{"compound": "Sr3ZnIn", "space_group": "Cmcm", "method": "r²SCAN", "formation enthalpy [eV per atom]": -0.31}